Calculated properties

titanium oxide (Ti2O3) (space group Immm), Zr incorporated on the Ti sublattice (Zr_Ti), dopant: Zr, 25% by DFT (LDA) → N(E) within ~0.4 eV of EF 0.534 states/eV per atom
hafnium zirconium titanium oxide (Hf4Zr3TiO4) (space group Cm) by DFT-r2SCAN → N(E) within ~0.4 eV of EF 0.284 states/eV per atom, HfTiO–HfZrO mixing energy (P2/m endmembers as reference) 11.48 meV atom⁻¹
NbMoCo8Al2 (space group P3m1) by DFT-r2SCAN → N(E) within ~0.4 eV of EF 0.946 states/eV per atom, spin polarisation near the Fermi level -39.52 %, maximum site-projected spin moment 1.853 Bohr magnetons
Pt5S5Se4Te (space group P3m1) by DFT (LDA) → N(E) within ~0.4 eV of EF 0.269 states/eV per atom
platinum nickel germanide (PtNi7Ge8) (space group Cm), Co incorporated on the Ni sublattice (Co_Ni) (site 4 of 5), site fraction 1/14 by DFT (LDA) → N(E) within ~0.4 eV of EF 0.336 states/eV per atom
niobium tungsten titanium oxide (NbWTi2O8) (space group Pmmm) by LAK → N(E) within ~0.4 eV of EF 0.529 states/eV per atom
intermetallic Sr2IrPt3Al4 (space group P-4m2) by DFT-PBEsol → N(E) within ~0.4 eV of EF 0.459 states/eV per atom
intermetallic V2NiAu (space group P4/mmm) by DFT-HSE06 → N(E) within ~0.4 eV of EF 0.644 states/eV per atom
intermetallic Mo2RuAl5 (space group P4/mmm), Ag incorporated on the Ru sublattice (Ag_Ru), site fraction 1/4 by DFT-r2SCAN → N(E) within ~0.4 eV of EF 0.543 states/eV per atom
calcium copper oxide (Ca2CuO3) (space group Immm) by rev-vdW-DF2 → N(E) within ~0.4 eV of EF 0.129 states/eV per atom
tin lead cadmium sulfide (SnPb2CdS4) (space group P4/mmm) by LAK → N(E) within ~0.4 eV of EF 0.083 states/eV per atom
HfZr2TiSi8 (space group Amm2), Ta substituting for Zr, 16.7% Ta by mBEEF → N(E) within ~0.4 eV of EF 0.290 states/eV per atom
α-Nb2C (space group Pnma), Bi incorporated on the Nb sublattice (Bi_Nb) (site 2 of 2), site fraction 1/16 by r2SCAN-L → N(E) within ~0.4 eV of EF 0.427 states/eV per atom
titanium oxide (TiO) (space group P-62m), Gd incorporated on the Ti sublattice (Gd_Ti) (6-fold site), site fraction 1/18 by DFT-r2SCAN → N(E) within ~0.4 eV of EF 0.134 states/eV per atom, spin polarisation near the Fermi level -0.27 %, total spin moment per cell 6.94 Bohr magnetons, maximum site-projected spin moment 6.753 Bohr magnetons
Mg4AuSn (space group R-3m) by DFT-HSE06 → N(E) within ~0.4 eV of EF 0.329 states/eV per atom
lithium nickel silicide (LiNi2Si) (space group Fm-3m), Sb incorporated on the Si sublattice (Sb_Si), site fraction 1/8 by r2SCAN+SOC → N(E) within ~0.4 eV of EF 0.540 states/eV per atom
intermetallic Nb3Mo3AgAl (space group R3) by optB88-vdW → N(E) within ~0.4 eV of EF 1.093 states/eV per atom
ScRhCoIn (space group F-43m), Ag substituting for In, 1 in 8 by MS-PBEl → N(E) within ~0.4 eV of EF 0.361 states/eV per atom
intermetallic Hg2Mo2NiIr3 (space group I4mm) by SG4 → N(E) within ~0.4 eV of EF 0.595 states/eV per atom, HgMoIr2–HgMoNi2 mixing energy (P4/mmm endmembers as reference) 0.261 meV atom⁻¹
NbSn2Te4Se2 (space group C2/m) by rVV10 → N(E) within ~0.4 eV of EF 0.608 states/eV per atom
Hf2BTe (space group R-3m) by optB88-vdW → N(E) within ~0.4 eV of EF 0.393 states/eV per atom
NbWS3Te (space group Pm) by rVV10 → N(E) within ~0.4 eV of EF 0.511 states/eV per atom
Hf3Ir5B2 (space group P4/mbm), Pd substituting for Ir (12-fold site), 5% Pd by AM05 → N(E) within ~0.4 eV of EF 0.353 states/eV per atom
intermetallic IrAg2CuAl4 (space group P3m1), Au incorporated on the Ir sublattice (Au_Ir), site fraction 1/4 by vdW-DF → N(E) within ~0.4 eV of EF 0.216 states/eV per atom
Ti3Co2Ni2Zn (space group Cm) by DFT-r2SCAN → N(E) within ~0.4 eV of EF 0.698 states/eV per atom, spin polarisation near the Fermi level 22.63 %, maximum site-projected spin moment 1.474 Bohr magnetons
yttrium aluminum carbide (Y5Al3C4) (space group P4/mbm), P incorporated on the C sublattice (P_C) (next to 1 Al), site fraction 1/16 by DFT-PBEsol → N(E) within ~0.4 eV of EF 0.339 states/eV per atom
Hf2MnFeIr2Al2 (space group P-4m2) by GAM (remark: doubtful) → N(E) within ~0.4 eV of EF 0.738 states/eV per atom, spin polarisation near the Fermi level 7.74 %, maximum site-projected spin moment 3.190 Bohr magnetons
WTiSiGe3 (space group C2) by DFT-r2SCAN → N(E) within ~0.4 eV of EF 0.358 states/eV per atom
intermetallic Pd5AuCu2 (space group I4/mmm) by r2SCAN-L → N(E) within ~0.4 eV of EF 0.879 states/eV per atom
intermetallic BaPt2Al2 (space group I4/mmm), Pd incorporated on the Pt sublattice (Pd_Pt), dopant: Pd, 25% by WC → N(E) within ~0.4 eV of EF 0.519 states/eV per atom
Ta3NbMoS10 (space group Cm), Se substituting for S (site 7 of 10), 1 in 30 by HISS (remark: doubtful: the average over energy may be far from the value at the Fermi level itself, and can even change the other way) → N(E) within ~0.4 eV of EF 0.439 states/eV per atom
γ-TiCu (space group P4/nmm), Sn incorporated on the Cu sublattice (Sn_Cu), site fraction 1/16 by DFT (LDA) → N(E) within ~0.4 eV of EF 0.586 states/eV per atom